Simulation summary

DFT (PBEsol) predicts that PtB in Fmmm has a near-Fermi-level density of states (DOS, window half-width ≈ 0.4 eV) of 0.109 states/eV per atom.
DFT (PBEsol) gives the (10-10) Hf2Fe3Sn surface in P63/mmc (8.8 Å film) a magnetic moment of 0.74 μB/atom.
mBEEF gives the neutral N_i defect in Ca2PtNi3 in R-3m (24-atom cell, from the pure elements) (remark: doubtful: it includes the strain energy of another functional's geometry) an E_f of -0.36 eV.
SevenNet-l3i5 (machine-learned potential) predicts that TiV3O8 in Immm has an energy of mixing ΔE_mix (reference states: VO2 and TiO2, both in space group Pnnm) of 2.392 meV/atom.
r2SCAN-L predicts that the neutral Mo_W defect in B2 W0.5Mo0.5 in Pm-3m (32-atom cell) has a near-Fermi-level density of states (DOS, window half-width ≈ 0.4 eV) of 0.536 states/eV per atom.
HSE12 gives the P_N defect (site 1 of 3) in a sheet of CuB2C8N8 (1 in 8) (remark: doubtful) an EA of 3.36 eV.
DFT (r2SCAN) gives a neutral O interstitial in RuPt in P4/mmm (32-atom cell, Pt-rich) an E_f of 1.86 eV.
BLYP predicts that the (11-20) surface of Rb2NaIrCl6 in P-3m1 (14.0 Å film) has an ionisation energy of 4.97 eV.
DFT (PBEsol) predicts that a neutral Ni vacancy (site 2 of 3) in CoNi3CuAl5 in P4mm (40-atom cell, from the pure elements) has an E_f of 1.24 eV.
DFT (r2SCAN) gives a neutral Ga vacancy (site 1 of 3) in Sc4PdGa3 in Pmm2 (32-atom cell) a near-Fermi-level density of states (DOS, window half-width ≈ 0.4 eV) of 0.736 states/eV per atom.
PET-OMAD-S (machine-learned potential) gives Ta2Pt in I4/mmm a bulk elastic modulus of 237 GPa.
HSEsol predicts that the Hf_Gd defect in GdAgSi in P-62m (1 in 9) has a near-Fermi-level density of states (DOS, window half-width ≈ 0.4 eV) of 0.164 states/eV per atom, a spin polarization near the Fermi level of 27.79 %, a net μ_spin per cell of 56.65 μ_B and a max. atomic spin moment ms of 7.109 μ_B.
PBEsol+U predicts that the Ag_Co defect in Ba2UCoO6 in Fm-3m (1 in 4) (remark: doubtful) has a near-Fermi-level density of states (DOS, window half-width ≈ 0.4 eV) of 0.119 states/eV per atom and a spin polarization near the Fermi level of -3.97 %.
r2SCAN+D3(BJ) gives the (110) surface of Cu2HgSiSe2Te2 in Fmm2 (8.9 Å film) (remark: doubtful: it includes the strain energy of another functional's geometry) a surface formation energy of 0.62 J/m2.
DFT (PBEsol) gives the neutral V_Sr defect (site 1 of 2) in Sr3FeCu2O9 in P-3 (45-atom cell, from the pure elements) an E_f of 9.15 eV.
vdW-DF2 predicts that IrCu8 in I4/mmm has a near-Fermi-level density of states (DOS, window half-width ≈ 0.2 eV) of 0.446 states/eV per atom.
rMS-RPBEl gives the (010) MgNiIn surface in Pnma (10.7 Å film) (remark: doubtful: it includes the strain energy of another functional's geometry) a surface formation energy of 0.98 J/m2.
DFT (r2SCAN) gives the (10-10) NbCrSi surface in P-62m (22.8 Å film) a near-Fermi-level density of states (DOS, window half-width ≈ 0.2 eV) of 0.440 states/eV per atom, a spin polarization near the Fermi level of -43.16 % and a max. atomic spin moment ms of 2.872 μ_B.
DFT (r2SCAN) gives the (100) Nb2Al3 surface in C2/m (10.4 Å film) an avg. NN distance rNN of 2.706 angstrom, a height difference between the highest and lowest nuclei in the film of 9.344 angstrom and a separation of the closest pair of atoms of 2.672 angstrom.
rVV10 gives 14H-PbI2 in P3m1 a calculated electronic band gap of 1.96 eV. Measurements on PbI2 (P-3m1) find a band gap of 2.32 eV (298 K, direct).
HSE03 predicts that the (100) surface of TiAl3N4 in I4/mmm (6.2 Å film) (remark: doubtful: it includes the strain energy of another functional's geometry) has a surface formation energy of 1.48 J/m2.
DFT (r2SCAN) predicts that MgZn3Se2TeS in Cm has a Hill shear modulus of 25.66 GPa, a Hill Young's modulus EH of 67.20 GPa, a highest zone-center phonon frequency of the computed cell of 332.7 cm-1, an energy of mixing ΔE_mix (reference states: MgZn3Se2Te2 and MgZn3Se2S2, both in space group Cmm2) of 16.29 meV/atom, an isotropic Poisson ratio (VRH) of 0.309 and a vL (polycrystal) of 4.475 km s⁻¹.
MS1 gives the Sn_Ti defect in LN-type ZnTiO3 (1 in 8) (remark: doubtful: it includes the strain energy of another functional's geometry) a substitution energy E_sub of 4.52 eV.
r2SCAN+SOC gives the (110) ScHf4Zn5 surface in P4/mmm (4.6 Å film) a near-Fermi-level density of states (DOS, window half-width ≈ 0.2 eV) of 0.968 states/eV per atom.